single W adatom on the Cu(111) surface alloy with 25 at.% Mo in the outermost layer / PBEsol (remark: the adatom is metastable, as it's lower once it enters or rearranges the surface; the adatom is partly embedded, or the surface buckles under it; the added element's arrangement is assumed) / energy change for site exchange with a surface atom: -2.198 eV
lone Si ad-atom on Ag(110) / r²SCAN+rVV10 / energy change for site exchange with a surface atom: 0.133 eV